Computed values

At the RPBE level, substitutional Ti on the Al site at the Σ3 (111)[1-10] symmetric tilt grain boundary of CsCl-type RuAl (one segregated atom for every 0.62 nm² of boundary) (remark: not checked against measurements) shows a solute segregation energy to the energetically preferred site from a substitutional site in bulk RuAl (negative if bound) of 0.24 eV.